Calculated properties

r²SCAN gives an Al_In center in bixbyite In2O3 (No. 206) (charge state +1, C2 symmetry) an average distance between the defect Al atom and 6 neighboring O atoms of 1.973 Å and a total magnetic moment (spin contribution) of 1 μB.